| crystal | space group | system | method | remark | result | measured |
|---|---|---|---|---|---|---|
| Ni | Fm-3m | - | PBEsol | - | N(E) within ~0.2 eV of E_F 1.628 states/eV per atom; average v_F 2.899 10⁵ m/s; spin polarization around the Fermi energy -78.82 %; largest atomic spin magnetic moment 0.662 Bohr magnetons | ordered moment 0.6 μB (fcc, for Ni, 0 K, neutron diffraction) |
| hexagonal WN | P-6m2 | +2.4% biaxial strain in the (0001) plane | PBE | - | N(E) within ~0.2 eV of E_F 0.524 states/eV per atom; average v_F 6.784 10⁵ m/s; energy difference ΔE with respect to the unstrained lattice 21.26 meV per atom; mean in-plane normal stress in the tension-positive convention 13.70 GPa | - |
| Ni3Al | Fm-3m | - | LDA | doubtful | N(E) within ~0.2 eV of E_F 0.672 states/eV per atom | - |
| Sn5C4Ge | R3m | - | LDA | - | N(E) within ~0.2 eV of E_F 0.331 states/eV per atom | - |
| LaCu2Sn2 | P4/nmm | +4.5% uniaxial strain along [001], other dimensions held | r²SCAN | doubtful: the k-mesh, or the interpolation on it, may be too coarse | N(E) within ~0.2 eV of E_F 0.349 states/eV per atom | - |
| TiPd2Te4Se2 | P3m1 | - | PBE+D3(BJ) | - | N(E) within ~0.2 eV of E_F 0.523 states/eV per atom | - |
| AlPTe4 | I222 | - | LDA | doubtful | N(E) within ~0.2 eV of E_F 0.305 states/eV per atom | - |
| Mg3Ir | P6_3/mmc | +3% biaxial strain in the (0001) plane | PBEsol | - | N(E) within ~0.2 eV of E_F 0.359 states/eV per atom; energy difference ΔE with respect to the unstrained lattice 19.37 meV per atom; mean in-plane normal stress in the tension-positive convention 5.304 GPa | - |
| HfFeGe | P-62m | - | LDA | - | N(E) within ~0.2 eV of E_F 0.754 states/eV per atom; spin polarization around the Fermi energy 27.07 %; largest atomic spin magnetic moment 0.685 Bohr magnetons | - |
| WTaS3Se | P3m1 | - | LDA | - | N(E) within ~0.2 eV of E_F 0.401 states/eV per atom | - |
| MnCdZn2O4 | Pm | - | PBE | - | N(E) within ~0.2 eV of E_F 0.116 states/eV per atom; spin polarization around the Fermi energy 72.93 %; largest atomic spin magnetic moment 4.249 Bohr magnetons | - |
| hcp Mg | P6_3/mmc | -2.4% biaxial strain in the (11-20) plane | PBEsol | - | N(E) within ~0.2 eV of E_F 0.381 states/eV per atom; average v_F 9.767 10⁵ m/s; mean in-plane normal stress in the tension-positive convention -1.629 GPa | - |
| Sr3Zr3In2N2 | P-4m2 | - | r²SCAN | - | N(E) within ~0.2 eV of E_F 0.529 states/eV per atom | - |
| Cu6ZnGe | P-6m2 | +2% uniaxial strain along [0001] | MS2 | - | N(E) within ~0.2 eV of E_F 0.295 states/eV per atom | - |
| Fe5Pd2PtNi2 | P4mm | on the lattice of Fe5Co2PtNi2 | PBEsol | - | N(E) within ~0.2 eV of E_F 0.869 states/eV per atom; spin polarization around the Fermi energy -63.53 %; largest atomic spin magnetic moment 2.793 Bohr magnetons | - |
| nickeline (NiAs) | P63/mmc | - | PBE | - | N(E) within ~0.2 eV of E_F 0.598 states/eV per atom; average v_F 5.252 10⁵ m/s | - |
| Cs | Im-3m | +1.5% biaxial strain in the (111) plane | PBEsol | - | N(E) within ~0.2 eV of E_F 1.263 states/eV per atom; average v_F 5.399 10⁵ m/s; energy difference ΔE with respect to the unstrained lattice 0.107 meV per atom; mean in-plane normal stress in the tension-positive convention 0.044 GPa | - |
| TaCoCu | Imma | - | optB88-vdW | - | N(E) within ~0.2 eV of E_F 1.232 states/eV per atom | - |
| PtPdAu2 | P2/m | +1% uniaxial strain along [001] | PBE | - | N(E) within ~0.2 eV of E_F 0.655 states/eV per atom; average v_F 4.858 10⁵ m/s; energy difference ΔE with respect to the unstrained lattice 0.788 meV per atom; axial stress under uniaxial loading (tensile positive) 1.323 GPa | - |
| MnIrB2P2 | P1 | - | PBEsol | doubtful | N(E) within ~0.2 eV of E_F 0.191 states/eV per atom | - |
| CaCuAlSb2 | P3m1 | -0.75% biaxial strain in the (0001) plane | r²SCAN | - | N(E) within ~0.2 eV of E_F 0.070 states/eV per atom | - |
| rock-salt SnSb | Fm-3m | +2% uniaxial strain along [111], other dimensions held | r²SCAN | doubtful: the k-mesh, or the interpolation on it, may be too coarse | N(E) within ~0.2 eV of E_F 0.414 states/eV per atom; average v_F 13.96 10⁵ m/s | - |
| AgCuAl | P3m1 | - | PBEsol | doubtful: the k-mesh, or the interpolation on it, may be too coarse | N(E) within ~0.2 eV of E_F 0.295 states/eV per atom | - |
| HfTa2ZrSi4 | Pmm2 | +3% biaxial strain in the (001) plane, other dimensions held | PBEsol | - | N(E) within ~0.2 eV of E_F 0.447 states/eV per atom | - |
| TaTiSi2 | R-3m | -3% biaxial strain in the (0001) plane | PBEsol | - | N(E) within ~0.2 eV of E_F 0.541 states/eV per atom; average v_F 4.318 10⁵ m/s; energy difference ΔE with respect to the unstrained lattice 10.02 meV per atom; mean in-plane normal stress in the tension-positive convention -3.714 GPa | - |
| NbSe2 | - | atomically thin sheet | WC | - | N(E) within ~0.2 eV of E_F 0.862 states/eV per atom | - |
| Sc2CO | P-6m2 | - | TPSS | - | N(E) within ~0.2 eV of E_F 0.060 states/eV per atom | - |
| BeSiAs2 | P-6m2 | - | rev-vdW-DF2 | - | N(E) within ~0.2 eV of E_F 0.499 states/eV per atom; average v_F 6.806 10⁵ m/s | - |
| Mo2Ru | Fm-3m | - | PBE | - | N(E) within ~0.2 eV of E_F 1.146 states/eV per atom; average v_F 4.136 10⁵ m/s | - |
| Ti2NbTaSi4 | Pmmm | +0.8% biaxial strain in the (010) plane | rSCAN | doubtful: the k-mesh, or the interpolation on it, may be too coarse | N(E) within ~0.2 eV of E_F 0.471 states/eV per atom | - |
| Re3Mn3In2C2 | P4mm | +1% biaxial strain in the (110) plane | r²SCAN | not the ground state | N(E) within ~0.2 eV of E_F 0.680 states/eV per atom; spin polarization around the Fermi energy -35.47 %; largest atomic spin magnetic moment 2.950 Bohr magnetons | - |
| FeNiB2 | Pmn2_1 | +1.5% uniaxial strain along [100] | r²SCAN | doubtful | N(E) within ~0.2 eV of E_F 0.247 states/eV per atom | - |